DFT results

DFT (r2SCAN) predicts that a Ga atom (bonded to 5 O; 3.79 Å from the defect) at an O vacancy with one H 4.0 Å away (charge -1; as H on metal; the missing O was bonded to 2 Ga and 2 Zn; the metals nearest to the vacant site are Ga at 1.3 Å, Zn at 1.8 Å, Zn at 2.1 Å, Zn at 3.2 Å and Zn at 3.4 Å) in amorphous oxide of Ga and Zn in the atomic ratio 1:1 (remark: not checked against measurements; a learned potential made the glass; metals trap two of the electrons; without the cell's charged background, about 0.2 eV higher per unit of positive charge; with the core hole its sign may differ) has an initial-state Ga 1s core-level binding energy shift relative to the Ga average in the defect-free film of -0.49 eV and a Ga 1s BE shift (initial state only, same atom, defective minus pristine) of -0.10 eV.
DFT (r2SCAN) predicts that a Ga atom (bonded to 4 O and 1 H; to 4 O without the defect; 1.68 Å from the defect) at an O vacancy holding one H (charge +1; as H on metal; the missing O was bonded to 2 Ga and 1 Zn; nearest metals Zn at 1.6 Å, Ga at 1.7 Å, Ga at 3.1 Å, Ga at 3.1 Å and Ga at 3.3 Å) in amorphous In-Ga-Zn-O (In:Ga:Zn = 1:4:1) (remark: not checked against measurements; a learned potential made the glass; without the cell's charged background, about 0.2 eV higher per unit of positive charge; with the core hole its sign may differ) has an initial-state Ga 1s core-level binding energy shift relative to the Ga average in the defect-free film of 0.39 eV and a Ga 1s BE shift (initial state only, same atom, defective minus pristine) of -0.02 eV.
DFT (r2SCAN) predicts that a Ga atom (bonded to 4 O; 3.22 Å from the defect) at an O vacancy (charge 0; the missing O was bonded to 1 In and 2 Ga; nearest metals Ga at 1.5 Å, In at 1.8 Å, Ga at 2.3 Å, Ga at 3.2 Å and Ga at 3.4 Å) in amorphous oxide of In and Ga in the atomic ratio 1:5 (remark: not checked against measurements; a learned potential made the glass; with the core hole its sign may differ) has an initial-state Ga 1s core-level binding energy shift relative to the Ga average in the defect-free film of 0.15 eV and a Ga 1s BE shift (initial state only, same atom, defective minus pristine) of 0.01 eV.
DFT (r2SCAN) gives a Ga atom (bonded to 4 O; 3.57 Å from the defect) at interstitial H (charge +1; as a hydroxyl; nearest metals Ga at 2.4 Å, Ga at 2.6 Å, Zn at 2.6 Å, Ga at 2.6 Å and Zn at 3.2 Å) in amorphous oxide of Ga and Zn in the atomic ratio 2:1 (remark: not checked against measurements; a learned potential made the glass; without the cell's charged background, about 0.2 eV higher per unit of positive charge; with the core hole its sign may differ) an initial-state Ga 1s core-level binding energy shift relative to the Ga average in the defect-free film of 0.20 eV and a Ga 1s BE shift (initial state only, same atom, defective minus pristine) of 0.26 eV.
DFT (r2SCAN) gives a Ga atom (bonded to 4 O; 3.56 Å from the defect) at an O vacancy (charge +2; the missing O was bonded to 2 Ga and 1 Zn; nearest metals Ga at 1.6 Å, Ga at 2.4 Å, Zn at 2.8 Å, Ga at 3.4 Å and Ga at 3.6 Å) in amorphous Ga-Zn oxide (Ga:Zn = 5:1) (remark: not checked against measurements; a learned potential made the glass; without the cell's charged background, about 0.2 eV higher per unit of positive charge; with the core hole its sign may differ) an initial-state Ga 1s core-level binding energy shift relative to the Ga average in the defect-free film of -0.28 eV and a Ga 1s BE shift (initial state only, same atom, defective minus pristine) of 0.12 eV.
DFT (r2SCAN) gives a Ga atom (bonded to 4 O; 3.92 Å from the defect) at interstitial H (charge -1; as a hydroxyl; nearest metals Zn at 2.5 Å, In at 2.5 Å, Zn at 2.5 Å, In at 2.6 Å and Zn at 2.6 Å) in a-InGaZnO4 obtained at a quenching rate of 3 K ps⁻¹ (remark: not checked against measurements; a learned potential made the glass; it may ionize in a larger cell; metals trap two of the electrons, and in HSE06 such forms are almost never as stable as charge +1; includes a lasting rearrangement of the glass; without the cell's charged background, about 0.2 eV higher per unit of positive charge; with the core hole its sign may differ) an initial-state Ga 1s core-level binding energy shift relative to the Ga average in the defect-free film of -0.11 eV and a Ga 1s BE shift (initial state only, same atom, defective minus pristine) of -0.21 eV.
DFT (r2SCAN) gives a Ga atom (bonded to 4 O; 3.99 Å from the defect) at interstitial H (charge -1; as H on metal; nearest metals Ga at 1.7 Å, In at 1.9 Å, In at 2.9 Å, In at 3.2 Å and Ga at 3.6 Å) in amorphous oxide of In and Ga in the atomic ratio 2:1 (remark: not checked against measurements; a learned potential made the glass; usually not the lowest form at this charge; without the cell's charged background, about 0.2 eV higher per unit of positive charge; with the core hole its sign may differ) an initial-state Ga 1s core-level binding energy shift relative to the Ga average in the defect-free film of -0.10 eV and a Ga 1s BE shift (initial state only, same atom, defective minus pristine) of 0.01 eV.
DFT (r2SCAN) gives a Ga atom (bonded to 5 O; 2.75 Å from the defect) at interstitial H (charge +1; as a hydroxyl; nearest metals Ga at 2.3 Å, Ga at 2.6 Å, Ga at 2.7 Å, Ga at 2.7 Å and Ga at 2.9 Å) in amorphous-phase Ga2O3 (remark: not checked against measurements; a learned potential made the glass; without the cell's charged background, about 0.2 eV higher per unit of positive charge; with the core hole its sign may differ) an initial-state Ga 1s core-level binding energy shift relative to the Ga average in the defect-free film of -0.15 eV and a Ga 1s BE shift (initial state only, same atom, defective minus pristine) of 0.12 eV.